| Crystal | Space group | Case | Theory | Remark | Result | expt. |
|---|---|---|---|---|---|---|
| ZrAl3-type InPd₃ | - | - | HSE06 hybrid DFT | doubtful: the average over energy may be far from the value at the Fermi level itself, and can even change the other way | near-Fermi-level density of states (DOS, window half-width ≈ 0.2 eV) 0.137 states/eV per atom | - |
| AlCuTe₂ | R3m | - | DFT (PBEsol) | - | atomic volume 27.0 Å³ per atom | - |
| Ba2ZnCd | Imm2 | - | HSE12s+SOC | - | calculated band-gap energy 0.00 eV | - |
| In₂Sc₆CN | P4/mmm | - | r2SCAN+rVV10 | - | atomic volume 18.2 Å³ per atom | - |
| TaNbCo6 | Pmm2 | - | MACE-MPA-0 (machine-learned potential) | - | atomic volume 12.3 Å³ per atom | - |
| D019 WCo3 | P63/mmc | +1.6% biaxial strain in the (10-10) plane | DFT-LDA | doubtful: the smearing may have much effect on the result | highest spin magnetic moment among all atomic sites 0.000 μ_B | - |
| HgZn₅Ni₈Ge₂ | Cmmm | +2.4% (001) biaxial strain, out-of-plane dimension fixed | SevenNet-0 (machine-learned potential) | - | energy difference ΔE with respect to the unstrained lattice 13.23 meV atom⁻¹; mean in-plane stress σ_∥ (positive = tensile) 6.513 GPa | - |
| W₂Nb₃ | C2/m | - | r2SCAN meta-GGA | - | θ_D from the mean sound velocity 257.4 K | - |
| Co₂Fe₇ | P3̄m1 | +1.5% (0001) biaxial strain | DFT (PBEsol) | - | atomic volume 11.2 Å³ per atom | - |
| PdS₆Br₂ | P1̄ | under uniaxial strain of +0.5% in the [001] direction | DFT-LDA | - | average electron effective mass 1.06 m_e | - |
| Pt₄TaS₆Se₄ | P3m1 | - | DFT-LDA | doubtful: it includes the strain energy of another functional's geometry | formation energy -0.55 eV per atom | - |
| Hf₃Te₂ | I4/mmm | under uniaxial strain of +1.5% in the [100] direction | DFT-LDA | - | near-Fermi-level density of states (DOS, window half-width ≈ 0.2 eV) 0.486 states/eV per atom | - |
| S | P21/c | at 3 GPa | GW (G0W0 from r2SCAN) | - | calculated band-gap energy 3.26 eV | S (Fddd) at ambient pressure: band gap = 2.5 eV |
| GeSi₇C₂ | Imm2 | - | HSE12s | - | atomic volume 15.6 Å³ per atom | - |
| Sr3In2O6 | I4/mmm | -1.5% biaxial strain in the (001) plane | DFT (PBEsol) | - | hole eff. mass (directional harmonic avg.) 0.892 m_e; energy difference ΔE with respect to the unstrained lattice 5.593 meV atom⁻¹; mean in-plane stress σ_∥ (positive = tensile) -3.711 GPa | - |
| orthorhombic PbCsBr₃ | Pnma | under uniaxial strain of -1.6% in the [010] direction | SOGGA11-X | - | calculated minimum direct energy gap 5.445 eV; median photon energy of the optical transitions 9.007 eV | - |
| CsPbCO3F | P-6m2 | - | DFT (PBEsol) | - | calculated minimum direct energy gap 3.742 eV | - |
| Ta3NbO10 | P1 | +3% uniaxial strain along [100], other dimensions held | evGW0@r2SCAN | - | calculated band-gap energy 4.61 eV | - |
| D1a Ni₄Mo | - | +1% (110) biaxial strain | mBEEF | - | near-Fermi-level density of states (DOS, window half-width ≈ 0.2 eV) 1.001 states/eV per atom | - |
| Zn₃CoMg₂ | R3̄m | sheared by +2.4% between the [112̄0] and [11̄00] axes | r2SCAN+rVV10 | - | near-Fermi-level density of states (DOS, window half-width ≈ 0.2 eV) 0.477 states/eV per atom; energy difference ΔE with respect to the unstrained lattice 1.592 meV atom⁻¹; shearing stress 1.422 GPa | - |
| C₄H₆O₂S₂ | P1̄ | - | r2SCAN+D4 | doubtful | hole eff. mass (directional harmonic avg.) 5.770 m_e | - |
| Bi₂Al₃AgSe₂ | P4̄m2 | - | PET-OMat-S (machine-learned potential) | - | atomic volume 29.4 Å³ per atom | - |
| Bi₂SrS₄ | Cmcm | - | MACE-MPA-0+D3(BJ) (machine-learned potential) | - | atomic volume 25.7 Å³ per atom | - |
| YLaAg₂S₄ | I4̄m2 | - | DFT (PBEsol) | - | softest optical mode frequency at q = 0 (negative if unstable) -40.05 cm-1 | - |